Simulation summary

Er3Ga2Ni2Si2 in Amm2, #38; r²SCAN (remark: 4f moments left out); magnetic moment 0.0 Bohr magnetons per atom
Cu2PtCl6 in P21/c; r2SCAN+rVV10; magnetic moment 0.0 Bohr magnetons per atom
MgNa2S4Sn in I-42m, #121; r²SCAN; magnetic moment 0.0 Bohr magnetons per atom
Br5K2Pd in P4/mmm, #123; HSEsol; magnetic moment 0.0 Bohr magnetons per atom
Cl4NpO in I4/m, #87; r2SCAN+rVV10; magnetic moment 0.0 Bohr magnetons per atom
TiBr2 in P-3m1; r2SCAN+U+rVV10; magnetic moment 0.0 Bohr magnetons per atom
K3O13W4 in I4/mmm, #139; r²SCAN; magnetic moment 0.0 Bohr magnetons per atom
Ag2AuCl4 in P-1, #2; r2SCAN+rVV10 (remark: the magnetic order is undecided); magnetic moment 0.0 Bohr magnetons per atom